r²SCAN+rVV10 predicts that the reaction Hf(NMe2)4 → C8H23HfN4* + H* (by C-H scission; Hf(NMe2)4 = tetrakis(dimethylamido)hafnium) at a full inhibitor layer of butanethiol (bound by BuSH → C4H9S* + ½ H2; 5.9 per nm²), less one molecule per cell, on clean Mo(110) (1.54 nm² cell) (remark: not checked against measurements; a higher saddle may lie on the way; an unconfirmed saddle) has a transition-state energy (relative to the separated reactants) of 2.02 eV, an activation barrier (from the adsorbed state) of 2.60 eV and a shift of the transition-state energy by the inhibitor (inhibited less uninhibited surface, each at its best site) of 5.27 eV.